First-principles data

Calculations on a neutral antimony vacancy (VSb) (next to 4 Ag and 2 Sn) in AgSn4Sb5 (I4/mmm, no. 139) (calculated in a cell of 50 atoms) with HSE yield a density of states within about 0.4 eV of the Fermi level of 0.422 states/eV per atom.
Calculations on Cs2PdS2(010) (Cmc2_1, no. 36) (12.5 Å thick) with HSE03 yield an ionization energy of 3.15 eV.
Calculations on the (010) surface of CaMg5Pt6 (Cmmm) (12.7 Å film) with HSE (remark: doubtful: it includes the strain energy of another functional's geometry) yield a surface energy of 1.52 J/m2.
Calculations on SrMg2AsP (Cmmm, no. 65) with MACE-MPA-0 (machine-learned potential) yield a volume of 24.0 Å³/atom.